Simulation summary

## pyrochlore Lu2Ru2O7
DFT-HSE06 results
maximum local spin moment: 1.681 μB

## Ag2Cr3TaS8 in R-3m, #166, magnetic ordering: UUD
PBEsol+SOC results
maximum local spin moment: 2.724 μB
max. abs. orbital moment on a single atom: 0.031 μB
relative energy (ferromagnetic start = 0): 23.94 meV per Cr atom

## CrRh2Se4 in C2/m, #12, 120° spiral spin structure
DFT-PBEsol results
maximum local spin moment: 2.613 μB

## NaFeH3 in P63/mmc, #194, up-up-down-down magnetic structure
MGGAC results
maximum local spin moment: 0.000 μB

## Mg2FeO4 in Cmmm, spins up-up-down
DFT-HSE06 results
maximum local spin moment: 2.047 μB

## α-TeVO4 in P21/c, #14, biaxially strained by +1.5% in the (100) plane, cell otherwise fixed
DFT-PBEsol results
maximum local spin moment: 0.990 μB
energy relative to the unstrained structure: 3.370 meV atom⁻¹
average in-plane stress (tensile positive): 3.261 GPa

## HgMn6Se7 in I-4m2, #119
DFT-r2SCAN results
maximum local spin moment: 4.494 μB

## Pr2Zr2O5S2 in I4/mmm, #139, (001) biaxial strain, ε = +3%
DFT-r2SCAN results
maximum local spin moment: 1.860 μB
average in-plane stress (tensile positive): 6.189 GPa

## FePd3 in Pmmn, #59, 90° spiral spin structure
DFT-PBEsol results
maximum local spin moment: 3.207 μB
energy referenced to the calculation started from parallel spins: 98.30 meV per Fe atom
measured: FePd3 (Pm-3m): ordered moment 3 μB (for Fe, atomically ordered, neutron diffraction)

## Na3MoO4 in I-42m, #121
TM results
maximum local spin moment: 0.622 μB

## Ti2Cr2CN3 in Cmm2, #35
DFT-HSE06 results
maximum local spin moment: 2.688 μB

## NaTbO2 in R-3m, #166
SCAN0 results
maximum local spin moment: 5.900 μB